{"compound": "ordered HgTe₀.₈S₀.₂", "space_group": "R3m", "method": "r²SCAN + spin-orbit coupling", "remark": "The undoped crystal's own electrons and holes change the coefficient by 10 μV/K or more up to 10¹⁹ per cm³ at 300 K, up to 10²⁰ at 600 K and up to 10²⁰ at 900 K, and the second set's often at heavier doping and lower temperature too. Those values, of which some even have their sign reversed, hang on the gap, and on giving electrons and holes the same relaxation time. r2SCAN usually makes a gap too narrow. HSE06 gives these bands no gap", "undoped Seebeck coefficient with scattering by density of states (300 K) [μV/K]": 63, "undoped Seebeck coefficient with scattering by density of states (600 K) [μV/K]": -17, "undoped Seebeck coefficient with scattering by density of states (900 K) [μV/K]": -57}
{"compound": "HgZn₂O₃", "space_group": "Fdd2", "method": "r2SCAN", "vibrational free energy (50 K) [meV/atom]": 50, "vibrational free energy (100 K) [meV/atom]": 46, "vibrational free energy (200 K) [meV/atom]": 30, "vibrational free energy (298 K) [meV/atom]": 6, "vibrational free energy (600 K) [meV/atom]": -108, "vibrational free energy (1000 K) [meV/atom]": -317}